Calculated properties

Cs2HfBrCl4I (I4mm) by PBEsol → hole mass (harmonic mean over directions) 0.942 m_e, shear modulus (Hill average) 6.04 GPa, Young's modulus (Hill average) 15.25 GPa, elastic constant C11 20.74 GPa, elastic constant C12 5.62 GPa, elastic constant C13 7.41 GPa
CoSn2 (I4/mcm), Sn-site Nb, 1/16 substitution by HSE06 → density of states within about 0.4 eV of the Fermi level 0.350 states/eV per atom
CrS2 (R3m), neutral vacant Cr site, 48-atom simulation cell by rVV10 (remark: doubtful: the moment doesn't fit the electron count, so bands are partly filled on this k-mesh) → net spin moment of the cell 4.141 μB, largest spin moment on one atom 0.652 μB
CoAgRu (P2/m) by r2SCAN → magnetic moment 1.09 μB/atom
SrCuGaSi2 (100) surface (I-4m2), 6.4 Å thick film by PBEsol → work function 3.90 eV
C4N2H12Cl (P21/c) by PBEsol → formation energy -0.32 eV/atom
gamma-CuMoO4 (P-1), Cu-site Li (site 1 of 3), 1/6 substitution by PBEsol (remark: doubtful) → calculated widest gap near the Fermi level 0.874 eV
Ta3NbMn2Ru6 (I4mm) by MS-PBEl → magnetic moment 0.74 μB/atom